Calculated properties

| crystal | symmetry | system | functional | remark | E_surf [J/m2] |
|---|---|---|---|---|---|
| orthorhombic MgGeN2 | Pna21 | (100) surface, 13.8 Å film | MACE-MPA-0+D3(BJ) (machine-learned potential) | - | 2.11 |
| AgCuO2 | C2/m | (010) surface, 7.1 Å film | PBE | - | 1.41 |
| (1 0 0) monoclinic YAl2N3 surface | P2_1/m, No. 11 | slab thickness = 16.7 Å | r2SCAN | - | 3.14 |
| hexagonal tantalum digermanide (TaGe2) | P6_222, No. 180 | (0001)-oriented surface, slab thickness = 9.1 Å | optB88-vdW | doubtful: it includes the strain energy of another functional's geometry | 1.76 |